DFT results

Calculations on the Cd2 Pb2 Se5 Sn1 (11-20) surface (R-3m) (film 4.2 angstroms in thickness) with r2SCAN meta-GGA yield a ⟨dNN⟩ of 2.704 Å, a slab thickness d between the centres of the outermost atoms of 2.138 Å and a separation of the closest pair of atoms of 2.658 Å.
With HSE12s, we obtain for Al7 Ga6 Si1 Sr2 (P1) (dopants on mutually distant sites) a DOS within ~0.4 eV of EF of 0.239 states/eV per atom.
Calculations on the Co1 Cu1 Ni2 (11-20) surface (R-3m) (film 4.9 angstroms in thickness) with BEEF-vdW (remark: doubtful: it includes the strain energy of another functional's geometry) yield a surface energy of 2.10 J/m2.
With r2SCAN+D3(BJ), we obtain for the point defect v_Ga⁰ (site 3 of 6) in As1 Ga6 In1 Sb6 (P1) (vs. pure elements, 42 atoms/cell) an E_f of 2.56 eV.
Calculations on the point defect Cu_Si in Ge1 La2 Ni2 Si1 (P4mm) (1 in every 4 substituted) with r2SCAN-L yield a DOS within ~0.4 eV of EF of 0.793 states/eV per atom.
With HSEsol, we obtain for the Cr1 Hf2 N3 (0 0 1) surface (I4/mmm) (film 19.7 angstroms in thickness) a magnetic moment per atom of 0.52 μB/atom.
With DFT (PBEsol), we obtain for H6AlO4Br (C2/c) a computed largest spacing between adjacent energy levels near the Fermi level of 4.935 eV and a computed energy gap between occupied and unoccupied states of 4.935 eV.
Calculations on Ba4 Pd2 Pt1 (I-42d) with HSE06 hybrid DFT yield a DOS within ~0.4 eV of EF of 0.467 states/eV per atom.
With DFT (PBEsol), we obtain for BaSr4Ca (P4/mmm) a cell volume per atom of 50.5 Å3/atom.
Calculations on the F6 Hf1 Mn1 (10-10) surface (R-3) (film 6.7 angstroms in thickness) with HISS yield an EA of 2.68 eV.
Calculations on the point defect v_S⁰ (site 1 of 3) in Pb4 S3 Se3 Sn2 (Pmm2) (24 atoms per supercell) with r2SCAN meta-GGA yield a mean outward relaxation of the nearest neighbours around the defect of -0.072 Å and a maximum host-atom displacement of 0.394 Å.
Calculations on the point defect Ni_Ta⁰ in Ni1 Pd9 Ta2 (P4/mmm) (48 atoms per supercell) with r2SCAN+rVV10 yield a DOS within ~0.4 eV of EF of 0.487 states/eV per atom, a spin polarization around the Fermi energy of -35.00 %, a cell spin magnetic moment of 8.281 μB and a maximum atom-resolved spin moment of 1.335 μB.